First-principles data

orthorhombic MnFe3Co in Cmmm by MEAM (force field) -> incompressibility 182 GPa
YSiTe3 in P-31m by MACE-MPA-0+D3(BJ) (machine-learned potential) -> incompressibility 19 GPa
monoclinic ordered Zn0.5Hg0.5S0.5Se0.5 in Cc by MACE-MPA-0 (machine-learned potential) -> incompressibility 52 GPa
CaFeNiAs2 in I-4m2 by PET-OMat-S (machine-learned potential) (remark: not the ground state) -> incompressibility 71 GPa
La2Y4Sn3O2 in I4/mmm by DFT (PBEsol) -> incompressibility 76 GPa
rhombohedral Co3PtCu3 in R3m by MACE-MPA-0 (machine-learned potential) -> incompressibility 165 GPa
orthorhombic Rb2AgBr3Cl in Amm2 by DFT (PBEsol) -> incompressibility 11 GPa
tetragonal ScAuAg in P4/mmm by DFT (PBEsol) -> incompressibility 122 GPa
tetragonal Zr4N3 in I4/mmm by PET-OMat-S (machine-learned potential) -> incompressibility 195 GPa
orthorhombic Fe2Pd3Pt3 in Fmmm by SevenNet-l3i5 (machine-learned potential) (remark: not the ground state) -> incompressibility 215 GPa
rhombohedral ordered Cd0.5Zn0.5Se0.75Te0.25 in R3m by Stillinger-Weber (force field) -> incompressibility 62 GPa
orthorhombic ordered EuMg0.5Zn0.5Al3 in C222 by hybrid DFT (HSE06) -> incompressibility 54 GPa
orthorhombic Ta3W2Mo3 in Immm by PET-OMat-S (machine-learned potential) -> incompressibility 241 GPa
trigonal RhCo in P3m1 by PET-OMat-S (machine-learned potential) -> incompressibility 188 GPa
hexagonal RbSe in P-62m by DFT (PBEsol) -> incompressibility 15 GPa
tetragonal AgCu9 in P4/mmm by PET-OMAD-S (machine-learned potential) -> incompressibility 147 GPa
monoclinic Ni6Mn5Fe in C2/m by MEAM (force field) -> incompressibility 162 GPa
Co3Al in I4/mmm by DFT (PBEsol) -> incompressibility 204 GPa
rhombohedral Rh3InGaS2 in R-3m by PET-OMat-S (machine-learned potential) -> incompressibility 111 GPa
tetragonal Hg2ZnSTe2 in I-4m2 by Stillinger-Weber (force field) -> incompressibility 51 GPa
Ga4Al2PSb5 in R3 by PET-OMat-S (machine-learned potential) -> incompressibility 48 GPa
orthorhombic V2Pd3 in Cmcm by MEAM (force field) -> incompressibility 215 GPa
trigonal Sc6Sn2O in P-3m1 by MACE-MPA-0 (machine-learned potential) -> incompressibility 78 GPa
rhombohedral Al2B3P4As in R3m by DFT (PBEsol) -> incompressibility 115 GPa